Simulation summary

non-crystalline In–Ga–Zn oxide with [In]:[Ga]:[Zn] = 1:1:2, Zn atom (bonded to 4 O at 1.88 to 2.32 Å), quenched, defect-free, sample ID 7 | LAK on r2SCAN geometries (remark: such values missed their lab check; a learned potential made the glass) | ⁶⁷Zn quadrupole coupling C_Q (eQV_zz/h) 34.6 MHz
non-crystalline In–Ga–Zn oxide with [In]:[Ga]:[Zn] = 2:1:3, Zn atom (bonded to 4 O; 3.94 Å from the defect) at interstitial H (charge -1; as H on metal; nearest metals Zn at 1.7 Å, Zn at 1.8 Å, Zn at 1.9 Å, Ga at 3.5 Å and In at 3.5 Å) | r2SCAN (remark: such values missed their lab check; a learned potential made the glass; usually not the lowest form at this charge; includes a lasting rearrangement of the glass) | ⁶⁷Zn quadrupole coupling C_Q (eQV_zz/h) -20.7 MHz | ηQ 0.35
non-crystalline In-Zn oxide of metal composition In:Zn = 1:5, Zn atom (bonded to 3 O and 1 H; to 4 O without the defect; 1.93 Å from the defect) at interstitial H (charge -1; as H on metal; nearest metals Zn at 1.7 Å, Zn at 1.7 Å, Zn at 1.9 Å, Zn at 3.1 Å and Zn at 3.2 Å) | HSE06 on r2SCAN geometries (remark: such values missed their lab check; a learned potential made the glass; usually not the lowest form at this charge) | ⁶⁷Zn quadrupole coupling C_Q (eQV_zz/h) 16.9 MHz
amorphous Ga-Zn oxide (Ga:Zn = 1:5), Zn atom (bonded to 3 O; to 4 O without the defect; 1.51 Å from the defect) at an O vacancy (charge 0; the missing O was bonded to 4 Zn; nearest metals Zn at 1.5 Å, Zn at 1.5 Å, Zn at 1.9 Å, Zn at 2.4 Å and Zn at 3.4 Å) | LAK on r2SCAN geometries (remark: such values missed their lab check; a learned potential made the glass) | ⁶⁷Zn quadrupole coupling C_Q (eQV_zz/h) 12.2 MHz
non-crystalline In-Zn oxide of metal composition In:Zn = 1:2, Zn atom (bonded to 5 O; to 4 O without the defect; 3.57 Å from the defect) at an O vacancy (charge 0; the missing O was bonded to 1 In and 2 Zn; nearest metals Zn at 1.6 Å, Zn at 1.6 Å, In at 1.9 Å, Zn at 3.3 Å and Zn at 3.4 Å) | LAK on r2SCAN geometries (remark: such values missed their lab check; a learned potential made the glass) | ⁶⁷Zn quadrupole coupling C_Q (eQV_zz/h) -22.4 MHz
non-crystalline Ga-Zn oxide of metal composition Ga:Zn = 1:2, Zn atom (bonded to 4 O; 3.87 Å from the defect) at interstitial H (charge -1; as a hydroxyl; nearest metals Zn at 2.4 Å, Zn at 2.5 Å, Zn at 2.6 Å, Zn at 2.6 Å and Ga at 3.2 Å) | r2SCAN (remark: such values missed their lab check; a learned potential made the glass; metals trap two of the electrons, and in HSE06 such forms are almost never as stable as charge +1; includes a lasting rearrangement of the glass) | ⁶⁷Zn quadrupole coupling C_Q (eQV_zz/h) 27.6 MHz | ηQ 0.23
non-crystalline In–Ga–Zn oxide with [In]:[Ga]:[Zn] = 5:1:6, Zn atom (bonded to 4 O; 3.75 Å from the defect) at an O vacancy holding two H (charge +2; as one H on metal and a hydroxyl; the missing O was bonded to 2 In and 1 Ga; nearest metals Ga at 1.8 Å, In at 2.3 Å, In at 2.4 Å, Zn at 3.4 Å and Zn at 3.7 Å) | LAK on r2SCAN geometries (remark: such values missed their lab check; a learned potential made the glass) | ⁶⁷Zn quadrupole coupling C_Q (eQV_zz/h) 20.5 MHz
amorphous In-Ga-Zn oxide (In:Ga:Zn = 1:3:6), Zn atom (bonded to 4 O at 1.94 to 2.06 Å), defect-free, quenched sample 6 | LAK on r2SCAN geometries (remark: such values missed their lab check; a learned potential made the glass) | ⁶⁷Zn quadrupole coupling C_Q (eQV_zz/h) 26.9 MHz
non-crystalline In-Zn oxide of metal composition In:Zn = 2:1, Zn atom (bonded to 4 O; 3.54 Å from the defect) at an O vacancy (charge 0; the missing O was bonded to 1 In and 2 Zn; nearest metals Zn at 1.7 Å, In at 1.8 Å, Zn at 2.4 Å, In at 3.5 Å and In at 3.5 Å) | r2SCAN (remark: such values missed their lab check; a learned potential made the glass; includes a lasting rearrangement of the glass) | ⁶⁷Zn quadrupole coupling C_Q (eQV_zz/h) 16.7 MHz | ηQ 0.69
non-crystalline In–Ga–Zn oxide with [In]:[Ga]:[Zn] = 5:1:3, Zn atom (bonded to 4 O at 1.93 to 2.04 Å), quenched, defect-free, sample ID 6 | LAK on r2SCAN geometries (remark: such values missed their lab check; a learned potential made the glass) | ⁶⁷Zn quadrupole coupling C_Q (eQV_zz/h) 20.6 MHz
non-crystalline In–Ga–Zn oxide with [In]:[Ga]:[Zn] = 3:2:1, Zn atom (bonded to 5 O; 3.52 Å from the defect) at an O vacancy holding two H (charge +2; as one H on metal and a hydroxyl; the missing O was bonded to 2 In, 1 Ga and 1 Zn; nearest metals Zn at 1.8 Å, Ga at 1.9 Å, In at 2.8 Å, In at 2.8 Å and In at 3.2 Å) | HSE06 on r2SCAN geometries (remark: such values missed their lab check; a learned potential made the glass; the sign means little, as η is near 1) | ⁶⁷Zn quadrupole coupling C_Q (eQV_zz/h) -11.1 MHz
InGaZnO4 (amorphous, quench rate = 3 K/ps), Zn atom (bonded to 5 O; 3.57 Å from the defect) at interstitial H (charge +1; as a hydroxyl; nearest metals Ga at 2.4 Å, Zn at 2.5 Å, In at 2.9 Å, Zn at 3.0 Å and Ga at 3.3 Å) | r2SCAN (remark: such values missed their lab check; a learned potential made the glass; the sign means little, as η is near 1) | ⁶⁷Zn quadrupole coupling C_Q (eQV_zz/h) 18.6 MHz | ηQ 0.97